HSE06 on r2SCAN geometries predicts that an O atom (neighbours Ga at 1.88 Å (which has 4 O), In at 2.07 Å (5 O), Ga at 2.14 Å (5 O), In at 2.42 Å (4 O); 3.25 Å from the defect) at an O vacancy (charge +1; the missing O was bonded to 1 In, 1 Ga and 1 Zn; nearest metals Zn at 1.9 Å, In at 2.1 Å, Ga at 2.1 Å, Ga at 3.1 Å and Zn at 3.7 Å) in low-density amorphous InGaZnO4 (4.75 g/cm³) (remark: a learned potential made the glass; this form is never the stable one in HSE06) has a s-channel spin population in the atom's projector augmented-wave sphere of 0.005 electrons and an atomic p spin population (PAW sphere) of 0.037 electrons.
HSE06 on r2SCAN geometries predicts that an H atom (neighbours Zn at 1.84 Å (which has 4 O), In at 2.00 Å (4 O); nearest O at 2.60 and 2.72 Å) at an O vacancy holding one H (charge 0; as H on metal; the missing O was bonded to 2 In and 1 Zn; nearest metals In at 2.3 Å, Zn at 2.5 Å, Zn at 2.6 Å, In at 2.7 Å and In at 2.8 Å) in amorphous oxide of In and Zn in the atomic ratio 1:5 (remark: a learned potential made the glass; the structure isn't a minimum in HSE06; this form is never the stable one in HSE06) has a s-channel spin population in the atom's projector augmented-wave sphere of 0.016 electrons.
HSE06 on r2SCAN geometries predicts that an H atom (neighbours Ga at 1.57 Å (which has 3 O); nearest O at 2.66 and 2.73 Å) at an O vacancy holding one H (charge 0; as H on metal; the missing O was bonded to 1 In and 2 Ga; nearest metals Ga at 1.9 Å, In at 2.1 Å, Ga at 2.1 Å, Ga at 3.1 Å and Ga at 3.6 Å) in amorphous oxide of In and Ga in the atomic ratio 1:5 (remark: a learned potential made the glass; this form is never the stable one in HSE06) has a s-channel spin population in the atom's projector augmented-wave sphere of 0.016 electrons.
LAK on r2SCAN geometries predicts that a Ga atom (neighbours O at 1.88, 1.90 and 1.90 Å; H at 2.13 Å; nearest metal Zn at 2.72 Å; 1.7 Å from the defect) with the most spin in its sphere at an O vacancy holding one H (charge 0; as H on metal; the missing O was bonded to 1 Ga and 2 Zn; nearest metals Ga at 1.7 Å, Zn at 1.8 Å, Zn at 2.2 Å, Zn at 2.6 Å and Ga at 3.2 Å) in amorphous In-Ga-Zn oxide (In:Ga:Zn = 1:3:6) (remark: a learned potential made the glass; this form is never the stable one in HSE06) has a s-channel spin population in the atom's projector augmented-wave sphere of 0.122 electrons, an atomic p spin population (PAW sphere) of 0.107 electrons and a d spin density integrated over the atom's PAW sphere of 0.002 electrons.
r2SCAN predicts that a Ga atom (neighbours O at 1.92, 1.93, 1.94, 1.96 and 2.01 Å; nearest metal Ga at 2.92 Å; 5.17 Å from the defect) at an O vacancy (charge +1; the missing O was bonded to 3 Ga; nearest metals Ga at 1.9 Å, Ga at 2.4 Å, Ga at 3.0 Å, Ga at 3.2 Å and Ga at 3.7 Å) in amorphous Ga2O3 (remark: a learned potential made the glass; this form is never the stable one in HSE06) has a s-channel spin population in the atom's projector augmented-wave sphere of 0.004 electrons, an atomic p spin population (PAW sphere) of 0.003 electrons and a d spin density integrated over the atom's PAW sphere of 0.001 electrons.
LAK on r2SCAN geometries gives an O atom (neighbours Zn at 1.81 Å (which has 3 O), Zn at 1.97 Å (4 O), In at 2.08 Å (4 O); 3.97 Å from the defect) at an O vacancy holding one H (charge 0; as H on metal; the missing O was bonded to 3 In and 1 Zn; nearest metals Zn at 1.9 Å, In at 2.2 Å, In at 2.8 Å, In at 3.4 Å and Zn at 3.8 Å) in amorphous In-Ga-Zn oxide (In:Ga:Zn = 1:1:2) (remark: a learned potential made the glass; this form is never the stable one in HSE06) a s-channel spin population in the atom's projector augmented-wave sphere of 0.006 electrons and an atomic p spin population (PAW sphere) of 0.114 electrons.
LAK on r2SCAN geometries predicts that a Ga atom (neighbours O at 1.82, 1.84, 1.84 and 1.85 Å; nearest metal Ga at 2.80 Å; 4.08 Å from the defect) at an O vacancy (charge +1; the missing O was bonded to 3 Ga and 1 Zn; nearest metals Ga at 1.6 Å, Zn at 2.2 Å, Ga at 2.5 Å, Ga at 2.5 Å and Ga at 3.2 Å) in amorphous oxide of Ga and Zn in the atomic ratio 5:1 (remark: a learned potential made the glass; this form is never the stable one in HSE06) has a s-channel spin population in the atom's projector augmented-wave sphere of 0.007 electrons, an atomic p spin population (PAW sphere) of 0.007 electrons and a d spin density integrated over the atom's PAW sphere of 0.000 electrons.
LAK on r2SCAN geometries predicts that an O atom (neighbours Ga at 2.02 Å (which has 6 O), In at 2.14 Å (4 O), In at 2.27 Å (5 O), In at 2.32 Å (4 O); 2.91 Å from the defect) at an O vacancy (charge +1; the missing O was bonded to 4 In; nearest metals In at 1.9 Å, In at 2.3 Å, In at 2.5 Å, In at 2.7 Å and In at 3.6 Å) in non-crystalline In–Ga–Zn oxide with [In]:[Ga]:[Zn] = 2:1:1 (remark: a learned potential made the glass; this form is never the stable one in HSE06) has a s-channel spin population in the atom's projector augmented-wave sphere of 0.004 electrons and an atomic p spin population (PAW sphere) of 0.045 electrons.